Simulation summary

tetragonal CaIn2Ga2(100) surface [#139], 6.8 Å film | DFT (r2SCAN) | E_vac − EF 4.2 eV
tetragonal MoMn2Ga(110) surface [#123], 4.2 Å film | DFT (r2SCAN) (remark: doubtful) | E_vac − EF 4.7 eV
In3Te2, slab cut parallel to the (11-20) plane, about 9 Å thick, with Ga for the outermost In | hybrid DFT (HSE06) (remark: doubtful) | E_vac − EF 4.4 eV
Sc2FeCo3, slab cut parallel to the (10-10) plane, about 8 Å thick (on the ordered crystal's own axes) | DFT (PBEsol) | E_vac − EF 3.4 eV